With HSE, we obtain for a neutral Ga vacancy (4-fold site) in Sr2MgAg4Ga3 [P-4m2] (30-atom cell, from the pure elements) (remark: doubtful: it includes the strain energy of another functional's geometry) a formation enthalpy of 1.26 eV.

With PET-OMat-S (machine-learned potential), we obtain for P substituting for Te in CsLaTe2 [R-3m] (1 in 14) a substitution energy E_sub of 1.96 eV.

Calculations on CoPtNi2Al4 [P4mm] with MS-B86bl yield a D(E) averaged from about 0.4 eV below to about 0.4 eV above E_F of 0.406 states/eV per atom, a DOS spin polarization near E_F of 8.31 % and a maximum local spin moment of 0.687 μ_B.

Calculations on the (010) surface of Ca2ZrO4 [Pbam] (9.8 Å slab) with HSE yield a conduction band minimum below the vacuum level of 1.18 eV.